DFT results

We ran r²SCAN on Nb6Sr7O21 in R-3 and found that its shear modulus is 74 GPa and its Young's modulus is 189 GPa. We ran r²SCAN on the (010) surface of HgAl2SiO6 in C2 (remark: may be polar) and found that its surface energy is 1.1 J/m². When Zr2ScGe3 in Cmcm is calculated with r²SCAN, the mean energy of a set of vacancies is 1.70 eV. We ran PBEsol against the same mixture relaxed again on La5Si4 in P6/mmm (compare: mixture) and found that its energy in PBEsol above the mixture of its competing phases is -24 meV per atom. When Cs3Cu2Cl5 in Pnma is calculated with HSE06, the calculated least direct gap is 4.10 eV and the calculated band gap with spin-orbit coupling is 4.08 eV. When Al2Si6C7O in Pmc21 is calculated with r²SCAN, the density is 3.18 g/cm³, the energy above competing phases is 37 meV/atom and the cohesive energy is 6.27 eV/atom. When MgLiSbO4 in I-4 is calculated with r²SCAN, the density is 4.61 g/cm³, the energy above competing phases is 21 meV/atom and the cohesive energy is 4.63 eV/atom. When a (100)-oriented surface of Mo3VCuS8 in Pnma is calculated with r²SCAN, the surface energy is 0.3 J/m². We ran r²SCAN on alpha-dibismuth trimolybdenum dodecaoxide and found that its electron self-trapping energy is 0.57 eV, its depth of the self-trapped electron's level is 1.51 eV and its self-trapping energy of an electron on a metal or metalloid is 0.57 eV. We ran r²SCAN+rVV10 on BeHgTe2 in P-4m2 and found that its density is 6.87 g/cm³ and its cohesive energy is 2.67 eV/atom. When In5Rh6Ta in P4/mmm is calculated with r²SCAN, the volume is 16 Å³ per atom. When a (0001)-oriented surface of Au4Ti3C2 in P63/mmc is calculated with r²SCAN, the surface energy is 0.6 J/m². We ran r²SCAN on Ta4W3C6 in R3 and found that its shear modulus is 206 GPa and its Young's modulus is 514 GPa. When AlMn10Si9N20 in P1 is calculated with r²SCAN, the largest atomic moment is 3.78 μB, the magnetisation is 0.01 T, the size of the spin polarisation at Fermi level is 5 % and the lead of parallel spins over the best other order is -328 meV per magnetic atom. We ran r²SCAN+D4 on LiSiO4H3 in Pc and found that its density is 2.20 g/cm³ and its energy above competing phases is 39 meV/atom. When Pa3AsN4 in Cmcm is calculated with r²SCAN, the shear modulus is 48 GPa and the Young's modulus is 131 GPa. When IrCa3N in Pnma is calculated with r²SCAN, the density is 5.25 g/cm³, the energy above competing phases is 176 meV/atom and the cohesive energy is 4.18 eV/atom. We ran r²SCAN on a (100)-oriented surface of MoScBaRbO6 in F-43m and found that its ionization energy is 4.1 eV. We ran r²SCAN+rVV10 on NaNbTe2 in R3m and found that its bulk modulus is 52 GPa. We ran r²SCAN on the (100) surface of Lu2MgPtO6 in P21/c and found that its surface energy is 1.9 J/m². When Zr14Sc7K6O14N14 in R3 is calculated with r²SCAN, the density is 5.16 g/cm³, the energy above competing phases is 44 meV/atom, the cohesive energy is 6.48 eV/atom and the states at Fermi level is 0.12 per eV per atom. When Nb10Ta6Ti2LiC15S6 in C2/m is calculated with r²SCAN, the shear modulus is 83 GPa and the Young's modulus is 203 GPa. When CeNaGe2N4 in I-4 is calculated with r²SCAN (remark: the magnetic order is undecided), the largest atomic moment is 0.95 μB, the magnetisation is 0.11 T and the lead of parallel spins over the best other order is 0.0 meV per magnetic atom. When Ti7Pd11In2 in Imm2 is calculated with r²SCAN, the density is 9.09 g/cm³, the energy above competing phases is 9 meV/atom, the cohesive energy is 4.74 eV/atom and the states at Fermi level is 0.74 per eV per atom.